Co4PdPt3 in P-6m2 was studied in PBEsol+SOC, where its density of states within about 0.2 eV of the Fermi level equals 1.001 states/eV per atom, its largest spin moment on one atom equals 1.890 μB and its largest orbital moment on one atom, in size equals 0.079 μB.
Cu8Ge in I4/mmm (biaxial ε∥ = +1%, (001) plane) was studied in PBEsol, where its density of states within about 0.2 eV of the Fermi level equals 0.306 states/eV per atom, its energy relative to the unstrained cell equals 1.013 meV/atom and its mean in-plane stress, positive in tension equals 1.302 GPa.
Ti8Cr in I4/mmm was studied in HSE06, where its density of states within about 0.2 eV of the Fermi level equals 1.054 states/eV per atom.
Sr2IrPt3In4 in P-4m2 (at 6 GPa) was studied in mBEEF (remark: doubtful), where its density of states within about 0.2 eV of the Fermi level equals 0.467 states/eV per atom.
NbIr2Ru in Cmcm was studied in PBEsol, where its density of states within about 0.2 eV of the Fermi level equals 0.715 states/eV per atom.
Within r2SCAN, Hf3SiO in Cmcm (in the unit cell of Ti3SiO) is found to have a density of states within about 0.2 eV of the Fermi level of 0.224 states/eV per atom.
Mo3Ag in Pm-3n was studied in HSE06, where its density of states within about 0.2 eV of the Fermi level equals 0.574 states/eV per atom.
Within MVS, Sc4GeSe3 in Cmmm is found to have a density of states within about 0.2 eV of the Fermi level of 0.421 states/eV per atom.